Crystal & Case & Functional & Remark & Result \\
\hline
the reaction Mo(PhEt)* + O* → Mo* + cyclo[C(CH2CH3)(O)CHCHCHCHCH]* on Mo(321) & PhEt: ethylbenzene & harmonic transition-state theory on optB88-vdW//rev-vdW-DF2 & the same calculation in rev-vdW-DF2 missed its lab check on barriers; the saddle is only one stage's, and another may be higher; the barrier may be too low, as DFT didn't follow the whole path; DFT didn't follow the whole path & log10 of the forward rate constant in site⁻¹ s⁻¹ at 200 °C and unit coverages -13.1; log10 of the forward rate constant in site⁻¹ s⁻¹ at 300 °C and unit coverages -8.6; log10 of the forward rate constant in site⁻¹ s⁻¹ at 400 °C and unit coverages -5.4; log10 of the reverse rate constant in s⁻¹ at 300 °C, per site at unit coverages 6.1 \\
reaction cymene* → cyclo[C(C(CH3)2)CHCHC(CH3)CHCH]* + H* on Ru(10-11) & cymene: p-cymene & harmonic transition-state theory on RPBE//rev-vdW-DF2 & - & 200 °C forward rate constant, log10(k/s⁻¹) 10.1; 300 °C forward rate constant, log10(k/s⁻¹) 10.6; 400 °C forward rate constant, log10(k/s⁻¹) 10.9; log10 of the reverse rate constant in s⁻¹ at 300 °C, per site at unit coverages 7.5; log10 of the reactive sticking coefficient at 300 °C -3.6 \\